Task: estimate the r2SCAN+rVV10 result for Sr adatom on freestanding 1H-MoS<sub>2</sub> (monolayer) with a triple S-column vacancy around one ring (saddle-point geometry for through-sheet diffusion).
Answer: structural deformation energy of the sheet 3.50 eV

Task: estimate the r2SCAN+rVV10 result for Ca single atom + 2 V_Se2 (adjacent columns) in free-standing 1H-MoSe<sub>2</sub> monolayer (saddle-point geometry for through-sheet diffusion).
Answer: structural deformation energy of the sheet 1.26 eV